| Formula | Symmetry | Method | Shear modulus of elasticity [GPa] | Young's modulus of elasticity [GPa] | ν | Crystallographic density D_x [g/cm³] | Bulk modulus (K) [GPa] | A^U |
|---|---|---|---|---|---|---|---|---|
| BaIr2GaAs | I4mm, tetragonal | r²SCAN | 50.0 | 123 | 0.23 | 10.4 | 66.8 | 1.2 |